First-principles data

N2H4* → NH2NH* + H* on Rh(211) by RPBE//rev-vdW-DF2 (remark: not checked against measurements) -> reaction energy (each species adsorbed separately) -0.22 eV